First-principles data

DFT-PBEsol predicts that orthorhombic MnAl$_6$ (compare: mixture) has a band gap calculated with the PBEsol functional of 0.00 eV. In the lab, it shows a band gap of 0 eV (metallic, no gap). DFT-PBEsol gives Ta$_4$MoC$_4$ (space group I4/m, No. 87) (compare: mixture) a band gap calculated with the PBEsol functional of 0.00 eV. DFT-PBEsol predicts that Cu2ScO4 (space group C2/c) (compare: mixture) has a band gap calculated with the PBEsol functional of 0.00 eV. DFT-PBEsol gives ZrNi$_4$As$_2$ (space group P4$_2$/mnm, No. 136) (compare: elements) a band gap calculated with the PBEsol functional of 0.00 eV.